DFT results

HfNiGe (F-43m) by HSE -> calculated direct band gap 1.70 eV, calculated E<sub>g</sub> (with SOC) 0.65 eV, calculated minimum direct band gap with spin-orbit coupling 1.49 eV
CaAg2PdF6 (C2/m) by r²SCAN -> calculated direct band gap 1.66 eV
Bi<sub>2</sub>CrMgO<sub>6</sub> (P-1) by HSE -> calculated direct band gap 1.51 eV
Ce2AcNpO8 (Pmmm) by HSE -> calculated direct band gap 2.85 eV